{"compound": "tetragonal rutile SnO2", "system": "tin-site gold, spin state with total moment 0 μB for defect charge +1 and 1 μB for defect charge 0", "method": "HSE06 hybrid DFT", "remark": "such energies were too low in their lab check", "vertical absorption energy for exciting an electron from the defect at charge 0 to the conduction band [eV]": 2.12, "photon energy of vertical emission on hole capture at charge 0, if radiative [eV]": 0.74}
{"compound": "sinoite (Si2N2O)", "system": "silicon-site bismuth, spin state with total moment 0 μB for defect charge -1 and 1 μB for defect charge -2", "method": "r2SCAN meta-GGA", "remark": "it has rearranged away from the named sites; one charge is never the lowest (negative U); such energies were too low in their lab check", "vertical absorption energy for exciting an electron from the defect at charge -2 to the conduction band [eV]": 1.54, "photon energy of vertical emission on hole capture at charge -2, if radiative [eV]": 4.09}
{"compound": "monoclinic ZrO2", "space_group": "P21/c", "system": "zirconium-site nickel, total spin moment of 2 μB in the +2 charge state and 1 μB in the +1 charge state, with a metastable structure in the +1 charge state", "method": "HSE06 hybrid DFT", "remark": "the same atoms are lower as another defect; the host also self-traps holes; such energies were too low in their lab check", "vertical photoionisation energy for hole release from charge state +2 [eV]": 1.45}
{"compound": "diamond-cubic Ge", "system": "carbon at a substitutional site paired with bismuth at a substitutional site, spin state with total moment 1 μB for defect charge 0 and 0 μB for defect charge -1", "method": "HSE06 hybrid DFT", "remark": "such energies were too low in their lab check", "vertical absorption energy for exciting an electron from the defect at charge -1 to the conduction band [eV]": 0.27, "photon energy of vertical emission on hole capture at charge -1, if radiative [eV]": 0.52, "vertical photoionisation energy for hole release from charge state 0 [eV]": 0.78}
{"compound": "ZrHfO4", "space_group": "Pc", "system": "oxygen-site sulfur, O site, CN = 2 Hf + 2 Zr, ⟨d⟩ = 2.19 Å, M = 0 μB (q = +6) and 1 μB (q = +5)", "method": "r2SCAN meta-GGA", "remark": "it has rearranged away from the named sites; one charge is never the lowest (negative U); an unsure charge correction; a lower structure may be missing; the host also self-traps holes; such energies were too low in their lab check", "vertical photoionisation energy for hole release from charge state +6 [eV]": 3.59}
{"compound": "wurtzite GaN", "space_group": "P63mc", "system": "nitrogen vacancy paired with nitrogen-site arsenic, total spin moment of 0 μB in the +1 charge state and 1 μB in the 0 charge state, with a metastable structure in the +1 charge state", "method": "r2SCAN meta-GGA", "remark": "such energies were too low in their lab check", "vertical absorption energy for exciting an electron from the defect at charge 0 to the conduction band [eV]": 1.08, "photon energy of vertical emission on hole capture at charge 0, if radiative [eV]": 1.28}
{"compound": "wurtzite ZnO", "system": "zinc-site gold, spin state with total moment 0 μB for defect charge +1 and 1 μB for defect charge 0", "method": "DD-r2SCAN", "remark": "a lower electronic state was found; such values missed their lab check", "vertical absorption energy for exciting an electron from the defect at charge 0 to the conduction band [eV]": 3.24, "photon energy of vertical emission on hole capture at charge 0, if radiative [eV]": 0.11, "vertical photoionisation energy for hole release from charge state +1 [eV]": 3.35}
{"compound": "monoclinic HfO2", "space_group": "P21/c", "system": "hafnium vacancy paired with hafnium-site tungsten, spin state with total moment 0 μB for defect charge 0 and 1 μB for defect charge -1", "method": "DD-r2SCAN", "remark": "one charge is never the lowest (negative U); the host also self-traps holes; such values missed their lab check", "vertical photoionisation energy for hole release from charge state 0 [eV]": 5.00}
{"compound": "2H-AlN", "system": "aluminum-site carbon, spin state with total moment 1 μB for defect charge 0 and 0 μB for defect charge -1", "method": "r2SCAN meta-GGA", "remark": "such energies were too low in their lab check", "vertical absorption energy for exciting an electron from the defect at charge -1 to the conduction band [eV]": 3.13, "photon energy of vertical emission on hole capture at charge -1, if radiative [eV]": 1.77}
{"compound": "α-Al2O3", "space_group": "R-3c", "system": "interstitial W, net spin 0 μB at charge 0 and 1 μB at charge -1", "method": "HISS", "remark": "a lower electronic state was found; one charge is never the lowest (negative U); such values missed their lab check", "vertical absorption energy for exciting an electron from the defect at charge -1 to the conduction band [eV]": 4.50, "photon energy of vertical emission on hole capture at charge -1, if radiative [eV]": 4.95}
{"compound": "zinc-blende GaAs", "space_group": "F-43m", "system": "Cl on As's site, net spin 0 μB at charge +2 and 1 μB at charge +1", "method": "HSE06 hybrid DFT", "remark": "one charge is never the lowest (negative U); such energies were too low in their lab check", "vertical absorption energy for exciting an electron from the defect at charge +1 to the conduction band [eV]": 0.58, "photon energy of vertical emission on hole capture at charge +1, if radiative [eV]": 0.77}
{"compound": "diamond cubic Si", "system": "interstitial lithium paired with gold at a substitutional site, spin state with total moment 1 μB for defect charge -1 and 0 μB for defect charge -2", "method": "DD-r2SCAN", "remark": "such values missed their lab check", "vertical absorption energy for exciting an electron from the defect at charge -2 to the conduction band [eV]": 0.13, "photon energy of vertical emission on hole capture at charge -2, if radiative [eV]": 1.02}
{"compound": "α-quartz SiO2", "space_group": "P3221", "system": "C on Si's site next to a vacancy of O, net spin 1 μB at charge -1 and 0 μB at charge -2", "method": "r2SCAN meta-GGA", "remark": "it has rearranged away from the named sites; one charge would lose its carrier to a band; such energies were too low in their lab check", "vertical absorption energy for exciting an electron from the defect at charge -2 to the conduction band [eV]": 1.33, "photon energy of vertical emission on hole capture at charge -2, if radiative [eV]": 5.28}
{"compound": "β-Ga2O3", "space_group": "C2/m", "system": "interstitial hydrogen paired with a gallium vacancy, at the Ga site with 4 O neighbors (average distance 1.84 Å), spin moment 2 μB in the +2 charge state and 1 μB in the +1 charge state", "method": "HSE06 hybrid DFT", "remark": "the same atoms are lower as another defect; the host also self-traps holes; such energies were too low in their lab check", "vertical photoionisation energy for hole release from charge state +2 [eV]": 3.71}